| formula | symmetry | case | functional | remark | net spin magnetic moment per cell [Bohr magnetons] | maximum site-projected spin moment [Bohr magnetons] |
|---|---|---|---|---|---|---|
| BeSiP$_{2}$ | R3m | neutral Be-site vacancy (V$_{\mathrm{Be}}$), calculated in a cell of 52 atoms | PBE+D3 | doubtful: the moment doesn't fit the electron count, so bands are partly filled on this k-mesh | 0.749 | 0.066 |